Calculated properties

crystal, symmetry, case, method, remark, result, measured
LuCu3, Cmcm, NM calculation, GGA-PBE, -, E_f -0.21 eV atom⁻¹, -
Tc2MnB3, Cmcm, -, r²SCAN, -, net magnetization 0.00 Bohr magnetons per atom, -
LuCu2, Imma, -, GGA-PBE, -, compression modulus 91 GPa, -
RbBeB3O6, P-6, -, r²SCAN+rVV10, -, calculated energy band gap 5.76 eV, -
Na2OsSbO6, P-1, -, r²SCAN, -, maximum local magnetic moment 0.99 Bohr magnetons; net magnetization 0.00 T; energy advantage of parallel spin alignment over the best alternative arrangement -110 meV per magnetic atom, -
VBrCl, I4_1md, -, r²SCAN+U, -, calculated direct gap E_g^dir 3.08 eV, -
KCuZrF7, Cmcm, -, r²SCAN, -, net magnetization 0.00 Bohr magnetons per atom, -
MoCr2Co2Be18, Fd-3m, no spin, r²SCAN, -, density 3.87 g/cm3; cohesive energy (E_coh) 3.97 eV atom⁻¹; N(E_F) 0.722 per eV per atom, -
TaOsB, Pnma, -, GGA-PBE, -, calculated energy band gap 0.00 eV, -
LuBi2O4I, P4/mmm, -, r²SCAN, -, electronic part of the relative permittivity at the r²SCAN level 6.03, -
LuAgMgTe3, R3m, -, r²SCAN, -, density 5.99 g/cm3; decomposition energy (negative if stable) 31 meV per atom; cohesive energy (E_coh) 3.62 eV atom⁻¹, -
CsFePO4, Pnma, -, r²SCAN, -, maximum local magnetic moment 3.25 Bohr magnetons; net magnetization 0.00 T; energy advantage of parallel spin alignment over the best alternative arrangement -6 meV per magnetic atom, -
chalcopyrite LiInSe2, -, -, r²SCANh, -, E_f -1.09 eV atom⁻¹, -
VH2P3O10, P21/c, -, r²SCAN+U, -, density 2.72 g/cm3; decomposition energy (negative if stable) -4 meV per atom, -
zinc-blende ZnSe, F-43m, -, r²SCAN, -, E_f -0.85 eV atom⁻¹, formation enthalpy = -163 kJ/mol (298 K)
Rb6Cr5S8, I4mm, -, r²SCAN, -, atomic volume 27.6 A^3/atom, -
BiPO4, I41/amd, -, r²SCAN+rVV10, -, density 6.50 g/cm3; decomposition energy (negative if stable) 39 meV per atom; cohesive energy (E_coh) 5.03 eV atom⁻¹, BiPO4 (P21/m): density = 6.323 g/cm³
LuAgBr4, P2/c, -, HSE06, -, calculated direct gap E_g^dir 4.32 eV, -
Mn2NiAl, P4/mmm, -, GGA-PBE, -, density 6.83 g/cm3; decomposition energy (negative if stable) 99 meV per atom; cohesive energy (E_coh) 4.23 eV atom⁻¹; N(E_F) 0.96 per eV per atom, -
Sm2MnVO6, P2_1/c, -, r²SCAN+U, 4f moments left out, maximum local magnetic moment 4.12 Bohr magnetons; net magnetization 0.00 T; energy advantage of parallel spin alignment over the best alternative arrangement -2 meV per magnetic atom, -
ordered Mg0.625Hg0.375, P6_3/mcm, -, GGA-PBE, -, E_f -0.22 eV atom⁻¹, "formation enthalpy = -217 kJ/mol for Mg5Hg3 (298 K, Knudsen effusion mass spectrometry)"
BaCdO2, Pnma, -, HSE06, -, calculated energy band gap 2.34 eV, -
K2SeBr6, P-3, -, optB86b-vdW, -, net magnetization 0.00 Bohr magnetons per atom, -
brucite Mg(OH)2, P-3m1, -, r²SCAN+rVV10, -, calculated difference between the minimum direct gap and the fundamental band gap of the freestanding monolayer 0.00 eV; IP of the freestanding monolayer 4.80 eV; vacuum potential step across an isolated monolayer 0.00 eV; calculated band gap shift of the free-standing single layer relative to the bulk -1.19 eV; areal magnetization of an isolated monolayer 0 μB per nm², -
RbKNaSb, F-43m, -, HSEsol, -, net magnetization 0.00 Bohr magnetons per atom, -
Cd2VO3(PO4), Cm, -, B3LYP, -, atomic volume 13.7 A^3/atom, -
Y3Pt5Al4Si2, Immm, -, r²SCAN, -, net magnetization 0.00 Bohr magnetons per atom, -
Cu2GeSe3, P3, -, GGA-PBE, -, net magnetization 0.00 Bohr magnetons per atom, -
NaOs2Si2, I4/mmm, -, r²SCAN+rVV10, -, E_f -0.19 eV atom⁻¹, -
Tl2AuSbSe4, I-42m, -, HSE06, -, calculated direct gap E_g^dir 0.99 eV, -
Ga(OH)F2, Ima2, -, r²SCAN+rVV10, -, atomic volume 9.9 A^3/atom, -
KTl2TaTe4, I-42m, -, HSE06, -, calculated direct gap E_g^dir 2.15 eV, -